{"formula": "L10 MnPt(110) on orthorhombic BaB2Se6(001)", "xc": "r2SCAN+rVV10", "remark": "this method failed a lab check: work of separation", "ideal work of separation [J m⁻²]": 1.24}